crystal; space group; method; remark; result
Al8SiO14; Pmc2_1; HSE06 hybrid DFT; -; "calculated least direct gap 5.12 eV; calculated band gap with spin-orbit coupling 5.12 eV"
LiTlNiF6; P4_2nm; r2SCAN+U; -; "calculated least direct gap 2.91 eV; calculated band gap with spin-orbit coupling 2.89 eV"
MgZnSi2O6; C2/c; r2SCAN meta-GGA; -; calculated least direct gap 4.90 eV
neodymium heptatantalate; P-6c2; HSE06 hybrid DFT; 4f levels left out; "calculated least direct gap 4.77 eV; calculated band gap with spin-orbit coupling 4.61 eV; calculated least direct gap with spin-orbit coupling 4.64 eV"
EuHgBr2; R-3m; r2SCAN+rVV10; -; "calculated least direct gap 1.20 eV; calculated band gap with spin-orbit coupling 0.91 eV"
C12H10CoKN10; C2/c; r2SCAN+rVV10; -; calculated least direct gap 4.48 eV
C28H18Eu2N4O16S2; P-1; HSE06 hybrid DFT; -; calculated least direct gap 1.46 eV
KBOF2; P2_1/c; r2SCAN meta-GGA; -; calculated least direct gap 6.92 eV
Ca3Fe4P4; I-43m; HSE06 hybrid DFT; -; calculated least direct gap 1.15 eV
CrTiGeO6; P4_2nm; HSE06 hybrid DFT; -; calculated least direct gap 2.06 eV
Tl2Pb2Se3; C2/m; HSE06 hybrid DFT; -; "calculated least direct gap 1.20 eV; calculated band gap with spin-orbit coupling 0.46 eV; calculated least direct gap with spin-orbit coupling 0.77 eV"
Rb2UHfO6; Fm-3m; HSE06 hybrid DFT; -; "calculated least direct gap 3.73 eV; calculated band gap with spin-orbit coupling 3.41 eV; calculated least direct gap with spin-orbit coupling 3.47 eV"
K2SnS6O21; P-3; HSE06 hybrid DFT; -; "calculated least direct gap 5.76 eV; calculated band gap with spin-orbit coupling 5.77 eV; calculated least direct gap with spin-orbit coupling 5.77 eV"
Na3U2PuS6; C2/m; HSE06 hybrid DFT; -; calculated least direct gap 0.46 eV
NaLiMgSe2; P3m1; HSE06 hybrid DFT; -; "calculated least direct gap 3.10 eV; calculated band gap with spin-orbit coupling 2.97 eV; calculated least direct gap with spin-orbit coupling 2.97 eV"
Ag6HgF8; R-3; r2SCAN meta-GGA; -; "calculated least direct gap 0.42 eV; calculated band gap with spin-orbit coupling 0.31 eV"